Simulation summary

formula	system	theory	remark	total ionization cross section at an incident electron energy of 10 eV [Å²]	total ionization cross section at an incident electron energy of 12 eV [Å²]	total ionization cross section at an incident electron energy of 15 eV [Å²]	total ionization cross section at an incident electron energy of 20 eV [Å²]	total ionization cross section at an incident electron energy of 30 eV [Å²]	total ionization cross section at an incident electron energy of 50 eV [Å²]
gaseous SiH(OH)	name: hydrido(hydroxo)silicon	binary-encounter-Bethe (BEB) theory on Hartree-Fock orbitals with an ωB97M-V threshold	not checked against measurements	0.224	0.702	1.33	2.57	4.24	5.41
gaseous cyclohexanone	-	binary-encounter-Bethe (BEB) theory on Hartree-Fock orbitals with an ωB97M-V threshold	not checked against measurements	0.0879	0.321	1.24	4.14	9.10	13.7
gaseous WO2	name: tungsten dioxide	binary-encounter-Bethe (BEB) theory on Hartree-Fock orbitals with an ωB97M-V threshold	not checked against measurements; Hartree-Fock's electronic state may differ from DFT's; spin-contaminated	0.196	0.554	1.16	2.71	4.86	6.66
gaseous MoSCl3	name: trichlorosulfidomolybdenum	binary-encounter-Bethe (BEB) theory on Hartree-Fock orbitals with an ωB97M-V threshold	not checked against measurements; Hartree-Fock's electronic state may differ from DFT's	0.122	0.316	1.73	5.77	11.0	15.1